collision-limit rate theory on PBE0-D3(BJ)//ωB97X-D3(BJ) run on bimolecular gas-phase exchange NbH3F2 + BH3 → NbH4F + BH2F (remark: not checked against measurements; no saddle was found, and the real rate may be far lower; one step's saddle wasn't found in DFT; the pair may be trapped as a complex) finished: log10 of an upper bound on the rate constant in cm³ molecule⁻¹ s⁻¹ (100 °C, high-pressure limit) = -19.2, log10 of an upper bound on the rate constant in cm³ molecule⁻¹ s⁻¹ (200 °C, high-pressure limit) = -16.8, log10 of an upper bound on the rate constant in cm³ molecule⁻¹ s⁻¹ (300 °C, high-pressure limit) = -15.2, log10 of an upper bound on the rate constant in cm³ molecule⁻¹ s⁻¹ (400 °C, high-pressure limit) = -14.1
collision-limit rate theory on PW6B95-D3(BJ)//ωB97X-D3(BJ) run on bimolecular gas-phase exchange HfHF3 + AlH3 → HfH2F2 + AlH2F (remark: not checked against measurements; no saddle was found, and the real rate may be far lower; the pair may be trapped as a complex) finished: log10 of an upper bound on the rate constant in cm³ molecule⁻¹ s⁻¹ (100 °C, high-pressure limit) = -14.7, log10 of an upper bound on the rate constant in cm³ molecule⁻¹ s⁻¹ (200 °C, high-pressure limit) = -13.4, log10 of an upper bound on the rate constant in cm³ molecule⁻¹ s⁻¹ (300 °C, high-pressure limit) = -12.5, log10 of an upper bound on the rate constant in cm³ molecule⁻¹ s⁻¹ (400 °C, high-pressure limit) = -11.9
collision theory for hard spheres 5 Å across run on bimolecular gas-phase exchange Ir(CH3)F5 + Al(CH3)3 → Ir(CH3)2F4 + Al(CH3)2F (remark: not checked against measurements; no saddle was found, and the real rate may be far lower; one step's saddle wasn't found in DFT; needs a change of spin, so may be far slower; the pair may be trapped as a complex) finished: log10 of an upper bound on the rate constant in cm³ molecule⁻¹ s⁻¹ (100 °C, doublet path, high-pressure limit) = -9.5, log10 of an upper bound on the rate constant in cm³ molecule⁻¹ s⁻¹ (200 °C, doublet path, high-pressure limit) = -9.5, log10 of an upper bound on the rate constant in cm³ molecule⁻¹ s⁻¹ (300 °C, doublet path, high-pressure limit) = -9.4, log10 of an upper bound on the rate constant in cm³ molecule⁻¹ s⁻¹ (400 °C, doublet path, high-pressure limit) = -9.4
collision-limit rate theory on ωB97M-V//ωB97X-D3(BJ) run on bimolecular gas-phase exchange AlF3 + SnCl4 → AlClF2 + SnCl3F (remark: not checked against measurements; no saddle was found, and the real rate may be far lower) finished: log10 of an upper bound on the rate constant in cm³ molecule⁻¹ s⁻¹ (100 °C, high-pressure limit) = -15.8, log10 of an upper bound on the rate constant in cm³ molecule⁻¹ s⁻¹ (200 °C, high-pressure limit) = -14.1, log10 of an upper bound on the rate constant in cm³ molecule⁻¹ s⁻¹ (300 °C, high-pressure limit) = -13.0, log10 of an upper bound on the rate constant in cm³ molecule⁻¹ s⁻¹ (400 °C, high-pressure limit) = -12.3